DFT results

| formula | theory | remark | result |
|---|---|---|---|
| lone Al ad-atom on Ni(100) | transition-state theory on RPBE | the same calculation in r2SCAN+rVV10 missed its lab check on barriers; the prefactor is assumed, and may be tenfold off | single-path rate of place exchange between adatom and surface atom at 25 °C 0.0048 s⁻¹; single-path rate of place exchange between adatom and surface atom at 100 °C 5.4 s⁻¹; single-path rate of place exchange between adatom and surface atom at 250 °C 16000 s⁻¹; single-path rate of place exchange between adatom and surface atom at 400 °C 1.4e+06 s⁻¹ |
| a single Pt adatom on Mg(0001) | transition-state theory on RPBE | the same calculation in r2SCAN+rVV10 missed its lab check on barriers; the adatom is metastable, as it's lower once it enters or rearranges the surface; the prefactor is assumed, and may be tenfold off | single-path rate of place exchange between adatom and surface atom at 25 °C 2.9e+08 s⁻¹; single-path rate of place exchange between adatom and surface atom at 100 °C 2.7e+09 s⁻¹; single-path rate of place exchange between adatom and surface atom at 250 °C 3.7e+10 s⁻¹; single-path rate of place exchange between adatom and surface atom at 400 °C 1.7e+11 s⁻¹ |
| lone Pd ad-atom on Mo(211) | transition-state theory on PBEsol with r2SCAN+rVV10's prefactor | the same calculation in r2SCAN+rVV10 missed its lab check on barriers; the prefactor is assumed, and may be tenfold off | single-path rate of place exchange between adatom and surface atom at 25 °C 1.5e-16 s⁻¹; single-path rate of place exchange between adatom and surface atom at 100 °C 6.3e-11 s⁻¹; single-path rate of place exchange between adatom and surface atom at 250 °C 0.00016 s⁻¹; single-path rate of place exchange between adatom and surface atom at 400 °C 0.59 s⁻¹ |
| a single Nb adatom on Pd(100) | transition-state theory on RPBE with PBEsol's prefactor | the same calculation in r2SCAN+rVV10 missed its lab check on barriers; the adatom is metastable, as it's lower once it enters or rearranges the surface; the program warned about an electronic state; the slab's magnetism may be an artefact; the prefactor is assumed, and may be tenfold off | single-path rate of place exchange between adatom and surface atom at 25 °C 7.3e+09 s⁻¹; single-path rate of place exchange between adatom and surface atom at 100 °C 2.6e+10 s⁻¹; single-path rate of place exchange between adatom and surface atom at 250 °C 1.1e+11 s⁻¹ |
| Co monomer on Ru(0001) with a quarter of the first-layer atoms replaced by Pb | transition-state theory on RPBE with PBEsol's prefactor | not checked against measurements; the adatom is metastable, as it's lower once it enters or rearranges the surface; the added element's arrangement is assumed; the prefactor is assumed, and may be tenfold off | single-path rate of place exchange between adatom and surface atom at 25 °C 0.00021 s⁻¹; single-path rate of place exchange between adatom and surface atom at 100 °C 0.45 s⁻¹; single-path rate of place exchange between adatom and surface atom at 250 °C 2800 s⁻¹; single-path rate of place exchange between adatom and surface atom at 400 °C 350000 s⁻¹ |
| lone Pt ad-atom on Al(110) | transition-state theory on r2SCAN+rVV10 | this method missed its lab check on barriers; the adatom is metastable, as it's lower once it enters or rearranges the surface; the prefactor is assumed, and may be tenfold off | single-path rate of place exchange between adatom and surface atom at 25 °C 700 s⁻¹; single-path rate of place exchange between adatom and surface atom at 100 °C 56000 s⁻¹; single-path rate of place exchange between adatom and surface atom at 250 °C 8.1e+06 s⁻¹; single-path rate of place exchange between adatom and surface atom at 400 °C 1.3e+08 s⁻¹ |
| single W adatom on one pseudomorphic layer of Ru grown on Pt(111) | transition-state theory on RPBE | not checked against measurements; the adatom is metastable, as it's lower once it enters or rearranges the surface; the added element's arrangement is assumed; the prefactor is assumed, and may be tenfold off | single-path rate of place exchange between adatom and surface atom at 25 °C 3100 s⁻¹; single-path rate of place exchange between adatom and surface atom at 100 °C 290000 s⁻¹; single-path rate of place exchange between adatom and surface atom at 250 °C 5.5e+07 s⁻¹; single-path rate of place exchange between adatom and surface atom at 400 °C 1.1e+09 s⁻¹ |
| one adsorbed Au atom on a (100)-oriented Cu substrate compressed by 3% along both in-plane directions | transition-state theory on PBEsol with r2SCAN+rVV10's prefactor | not checked against measurements; the prefactor is assumed, and may be tenfold off | single-path rate of place exchange between adatom and surface atom at 25 °C 2e-07 s⁻¹; single-path rate of place exchange between adatom and surface atom at 100 °C 0.0013 s⁻¹; single-path rate of place exchange between adatom and surface atom at 250 °C 29 s⁻¹; single-path rate of place exchange between adatom and surface atom at 400 °C 7500 s⁻¹ |